Calculated properties

Crystal; Space group; System; Theory; Result; experimental value
Ti12AlIn3N4; Im-3m; -; MACE-MPA-0 (machine-learned potential); enthalpy of formation -0.9 eV atom⁻¹; -
In2BrI; Amm2; -; rev-vdW-DF2; mh* (harmonic average over directions) 0.313 m_0; -
cubic AlSb(110) surface; -; 8.8 Å film; HSE06@PBE; ionization potential 5.2 eV; ionisation energy 5.22 eV (single crystal, (110) face, 2e+17 carriers per cm³, 300 K, p-type, photoemission threshold)
β-Sn3N4(0001) surface; -; 5.2 Å film; HSEsol; electron affinity 5.5 eV; -